Computed values

## monoclinic niobium diarsenide in C2/m, monoclinic, initial space group C2/m
r2SCAN results
shortest Nb–X distance (X any atom): 2.668 Å